Calculated properties

At the DFT (r2SCAN) level, Sc2SnAs in R-3m, No. 166 shows a density of states within about 0.2 eV of the Fermi level of 0.345 states/eV per atom, a mean Fermi velocity of 5.357 10⁵ m/s, a Drude plasma energy (mean over directions) of 3.603 eV, a resistivity times mean free path, ρλ (mean over directions) of 22.38 10⁻¹⁶ Ω m² and a resistivity times mean free path, ρλ (in the basal plane) of 17.79 10⁻¹⁶ Ω m².
At the DFT (PBEsol) level, IrAg7 in Fm-3m, No. 225 shows a density of states within about 0.2 eV of the Fermi level of 0.415 states/eV per atom, a shear modulus (Hill average) of 39.06 GPa, a Young's modulus (Hill average) of 107.4 GPa, an elastic constant C11 of 169.7 GPa, an elastic constant C12 of 130.2 GPa and an elastic constant C44 of 61.49 GPa.
According to r2SCAN+SOC, Nb3Mo in Fm-3m, No. 225 has a density of states within about 0.2 eV of the Fermi level of 1.073 states/eV per atom and a mean Fermi velocity of 5.839 10⁵ m/s.
At the r2SCAN+D3(BJ) level, TaPdTe3S in P3m1, No. 156 shows a density of states within about 0.2 eV of the Fermi level of 0.540 states/eV per atom, a shear modulus (Hill average) of 19.35 GPa, a Young's modulus (Hill average) of 49.56 GPa and a Poisson's ratio (Hill average) of 0.281.
At the WC level, VTiSiC3 in P3m1, No. 156 shows a density of states within about 0.2 eV of the Fermi level of 0.433 states/eV per atom.
At the DFT-LDA level, Hf3TiCN3 in Pm-3m, No. 221 shows a density of states within about 0.2 eV of the Fermi level of 0.346 states/eV per atom, a shear modulus (Hill average) of 198.1 GPa, a Young's modulus (Hill average) of 485.9 GPa, an elastic constant C11 of 641.5 GPa, an elastic constant C12 of 123.3 GPa and an elastic constant C44 of 165.3 GPa.
At the optB86b-vdW level, Cu3AsS4 in P-43m, No. 215 (+3% (111) biaxial strain, out-of-plane dimension fixed) shows a density of states within about 0.2 eV of the Fermi level of 0.418 states/eV per atom.
At the HISS+SOC level, PdSiTe in F-43m (on the lattice of PdGeTe) shows a density of states within about 0.2 eV of the Fermi level of 0.099 states/eV per atom.
According to DFT-LDA, BaHg2 in Imma has a density of states within about 0.2 eV of the Fermi level of 0.486 states/eV per atom.
At the vdW-DF-cx level, WMo8 in I4/mmm (+1.2% biaxial strain in the (100) plane) shows a density of states within about 0.2 eV of the Fermi level of 0.623 states/eV per atom.
According to rev-vdW-DF2, As5P3 in P3m1, No. 156 has a density of states within about 0.2 eV of the Fermi level of 0.147 states/eV per atom.
According to SCAN+rVV10, Ta3Mo in P4/nmm has a density of states within about 0.2 eV of the Fermi level of 1.085 states/eV per atom.
At the AM05 level, delafossite palladium cobaltate shows a density of states within about 0.2 eV of the Fermi level of 0.175 states/eV per atom and a mean Fermi velocity of 4.936 10⁵ m/s.
According to DFT (PBEsol), La4RuCu in Cmmm, No. 65 (keeping the La4RuIr lattice) has a density of states within about 0.2 eV of the Fermi level of 1.206 states/eV per atom, a Drude plasma energy (mean over directions) of 2.906 eV and a resistivity times mean free path, ρλ (mean over directions) of 17.91 10⁻¹⁶ Ω m².
At the DFT (r2SCAN) level, ScTiMn4 in F-43m, No. 216 (remark: doubtful) shows a density of states within about 0.2 eV of the Fermi level of 0.445 states/eV per atom, a spin polarisation near the Fermi level of 54.26 % and a largest spin moment on one atom of 1.451 μB.
At the DFT (r2SCAN) level, AlHf2Ti in P4/mmm, No. 123 shows a density of states within about 0.2 eV of the Fermi level of 1.051 states/eV per atom and a mean Fermi velocity of 3.209 10⁵ m/s.